At the DFT (r2SCAN) level, SrHfPt<sub>2</sub> [P4/mmm] shows a hyperbolic bandwidth of 0.13 eV and an interband ε<sub>2</sub> averaged over 800–2500 nm of 30.
According to DFT (r2SCAN), Ba<sub>2</sub>MgC<sub>6</sub>O<sub>6</sub>N<sub>6</sub> [R-3] has a mean Bader effective charge Q<sub>B</sub> of Ba of 1.66 e, a mean Bader effective charge Q<sub>B</sub> of Mg of 1.79 e, a mean Bader effective charge Q<sub>B</sub> of C of 1.85 e, a mean Bader effective charge Q<sub>B</sub> of O of -1.36 e and a mean Bader effective charge Q<sub>B</sub> of N of -1.34 e.
According to DFT (r2SCAN), ZrPd2Au2 [C2/m] has an interband imaginary permittivity ε″ at 0.5 eV of 46, an interband imaginary permittivity ε″ at 0.75 eV of 34, an interband imaginary permittivity ε″ at 1 eV of 21, an interband imaginary permittivity ε″ at 1.25 eV of 14, an interband imaginary permittivity ε″ at 1.5 eV of 16 and an interband imaginary permittivity ε″ at 2 eV of 22.
At the r2SCAN+rVV10 shifted to the HSE06 gap level, FrK<sub>4</sub>Cl<sub>5</sub> [Immm] shows a direct absorption edge (α = 1 μm⁻¹) of 6.17 eV, a computed onset–gap separation (E<sub>onset</sub> − E<sub>gap</sub>) of 0.29 eV, a direct absorption edge (α = 10 μm⁻¹) of 7.10 eV, a direct optical absorption coefficient α at λ = 589 nm of 0.00 per μm and an ideal PCE at 0.5 μm absorber thickness (direct transitions only) of 0.0 %.
At the DFT (r2SCAN) level, AgRhSe<sub>2</sub> [R-3m] shows an Ag-site V<sub>zz</sub> of -18.6 ×10²¹ V/m², an EFG asymmetry parameter η at the Ag site of 0.00, a Rh-site V<sub>zz</sub> of 5.18 ×10²¹ V/m², an EFG asymmetry parameter η at the Rh site of 0.00, a Se-site V<sub>zz</sub> of 4.77 ×10²¹ V/m² and an EFG asymmetry parameter η at the Se site of 0.00.
At the DFT (r2SCAN) level, ZnIn<sub>2</sub>Sn [P4/mmm] shows an ε<sub>1</sub> at 633 nm of -44 and an absorptive part ε<sub>2</sub> of the complex permittivity for 633 nm light of 16.
According to DFT (r2SCAN), SrMnGe2 [P21/m] (remark: metallic, and in good metals electrons carry most of the heat) has a K/G of 2.01, a longitudinal speed of sound of 4.12 km/s, a transverse wave speed c<sub>T</sub> of 2.25 km/s, a mean acoustic wave velocity of 2.51 km/s, a characteristic Debye temperature Θ of 265 K and a minimal lattice thermal conductivity (k<sub>min</sub>) of 0.60 W m-1 K-1.
At the DFT (r2SCAN) level, CaPdSi3 [I4mm] shows an elastic stiffness C11 of 129 GPa, an elastic stiffness C12 of 75.9 GPa, an elastic stiffness C13 of 82.7 GPa, an elastic stiffness C33 of 161 GPa, an elastic stiffness C44 of 52.5 GPa and an elastic stiffness C66 of 37.4 GPa.
According to DFT (r2SCAN), Sr2ScPd4Sn3 [P-4m2] has an interband imaginary permittivity ε″ at 0.5 eV of 65, an interband imaginary permittivity ε″ at 0.75 eV of 52, an interband imaginary permittivity ε″ at 1 eV of 33, an interband imaginary permittivity ε″ at 1.25 eV of 22, an interband imaginary permittivity ε″ at 1.5 eV of 20 and an interband imaginary permittivity ε″ at 2 eV of 10.
At the r2SCAN+rVV10 level, Rb3AlSb2 [Ibam] shows an electron effective mass m<sub>e</sub>* along the a direction of 0.15 m₀, an electron effective mass along c of 0.21 m₀ and an electron mass parallel to the b-axis of 0.22 m₀.
At the r2SCAN+rVV10 level, C<sub>14</sub>H<sub>12</sub>BrClOS [P1] shows an elastic stiffness C44 of 4.9 GPa, an elastic stiffness C55 of 5.4 GPa, an elastic stiffness C66 of 5.5 GPa, an elastic stiffness C14 of -0.7 GPa, an elastic stiffness C15 of 2.2 GPa and an elastic stiffness C16 of 1.8 GPa.
At the DFT (r2SCAN) level, La<sub>6</sub>Ir<sub>2</sub>O [P2<sub>1</sub>/c] shows a number of 5d electrons per lanthanum atom in filled states of 2.1, a centroid of the occupied La 5d PDOS (E<sub>F</sub> = 0) of -1.79 eV, a number of 4f electrons per lanthanum atom in filled states of 0.2, a centroid of the occupied La 4f PDOS (E<sub>F</sub> = 0) of -1.95 eV, a number of 5d electrons per iridium atom in filled states of 7.9 and a centroid of the occupied Ir 5d PDOS (E<sub>F</sub> = 0) of -2.68 eV.
According to r2SCAN+rVV10, KNaMgTe<sub>2</sub> [I-4m2] has a valence-band separation E<sub>v1</sub> − E<sub>v2</sub> of 0.23 eV.
At the hybrid DFT (HSE06) level, Cu<sub>2</sub>Cr<sub>3</sub>NbS<sub>8</sub> [Pmna] shows a computed VBM–CBM gap of 0.41 eV.
According to r2SCAN+rVV10, C<sub>11</sub>H<sub>8</sub>FNO [P-1] has a number of 2p electrons per nitrogen atom in filled states of 3.5, a barycentre of the filled part of the N 2p band referenced to the valence band edge E<sub>v</sub> of -6.07 eV, a number of 2p electrons per fluorine atom in filled states of 5.3 and a barycentre of the filled part of the F 2p band referenced to the valence band edge E<sub>v</sub> of -6.50 eV.
According to DFT (r2SCAN), Ba<sub>2</sub>AuGa<sub>3</sub> [Fmmm] has a hyperbolic bandwidth of 0.00 eV and an interband ε<sub>2</sub> averaged over 800–2500 nm of 26.
At the r2SCAN+rVV10 level, K2Mg3GeAs4 [C222] shows a V/N of 25.8 A^3/atom.
According to DFT (r2SCAN), VW [Imma] has a mean Bader effective charge Q<sub>B</sub> of V of 0.68 e and a mean Bader effective charge Q<sub>B</sub> of W of -0.68 e.
According to r2SCAN+U, SrCo(CO<sub>3</sub>)<sub>2</sub> [P-1] has an energy above hull (E<sub>hull</sub>) of 26 meV/atom and a mass per unit volume of 3.81 g/cc.
At the DFT (r2SCAN) level, VNi3Ir [Cm] shows an elastic stiffness C46 of -2.4 GPa.
At the DFT (r2SCAN) level, Sc2Fe2C3 [C2/m] shows a D(E<sub>F</sub>) of 0.24 per eV per atom.
At the r2SCAN+U+rVV10 level, MgFeBr<sub>4</sub> [C2/m] shows an electron mass parallel to the b-axis of 0.79 m₀ and an electron effective mass m<sub>e</sub>* along the a direction of 7.1 m₀.
At the r2SCAN+rVV10 level, SrRhSi [P4/nmm] shows a compression modulus of 42 GPa.
At the DFT (r2SCAN) level, Ca7Ni4Sn13 [P4/m] shows an ε<sub>1</sub> at 633 nm of -0.16 and an absorptive part ε<sub>2</sub> of the complex permittivity for 633 nm light of 21.
According to DFT (r2SCAN), CaAgSn<sub>2</sub> [Cmcm] has a hyperbolic bandwidth of 0.00 eV and an interband ε<sub>2</sub> averaged over 800–2500 nm of 29.
According to r2SCAN+rVV10, C<sub>2</sub>H<sub>20</sub>CuLi<sub>2</sub>N<sub>6</sub>O<sub>22</sub>P<sub>6</sub> [P-1] has a conduction-band density-of-states effective mass of 13 m₀, an effective density of states in the conduction band at 300 K of 1.2e+21 cm^-3, a CB1–CB2 separation within the CBM spin channel of 3.09 eV, an energy distance to the bottom of the conduction band of opposite spin of 3.09 eV, a valence band DOS mass of 14 m₀ and a N<sub>V</sub> (300 K) of 1.3e+21 cm^-3.
At the r2SCAN+U+rVV10 level, CdFe<sub>2</sub>I<sub>8</sub> [C2/m] shows an electron mass parallel to the b-axis of 2.1 m₀, an electron effective mass along an axis tilted 24 degrees from [10−1] of 9.6 m₀ and an electron effective mass along an axis tilted 16 degrees from [101] of 10 m₀.
According to hybrid DFT (HSE06), CaIrO<sub>4</sub> [Pc] has a computed smallest direct band-gap energy E<sub>g</sub>,dir of 1.07 eV.
According to DFT (r2SCAN), SrPdZn<sub>2</sub>Al [Imm2] has an enthalpy of formation of -0.46 eV/atom.
At the r2SCAN+U+rVV10 level, Cs<sub>2</sub>WSCl<sub>5</sub> [I4mm] shows an electron effective mass in the ab plane of 6.0 m₀ and an electron effective mass along c of 2.8 m₀.
According to DFT (r2SCAN), Y<sub>4</sub>InSnC<sub>2</sub> [P-6m2] has an interband imaginary permittivity ε″ at 0.5 eV of 9.8, an interband imaginary permittivity ε″ at 0.75 eV of 11, an interband imaginary permittivity ε″ at 1 eV of 18, an interband imaginary permittivity ε″ at 1.25 eV of 18, an interband imaginary permittivity ε″ at 1.5 eV of 20 and an interband imaginary permittivity ε″ at 2 eV of 11.
At the r2SCAN+rVV10 shifted to the HSE06 gap level, CePtCl<sub>6</sub> [C2/m] shows a computed onset–gap separation (E<sub>onset</sub> − E<sub>gap</sub>) of 0.06 eV, a direct absorption edge (α = 10 μm⁻¹) of 2.49 eV, a direct optical absorption coefficient α at λ = 589 nm of 1.2 per μm and an ideal PCE at 0.5 μm absorber thickness (direct transitions only) of 19.6 %.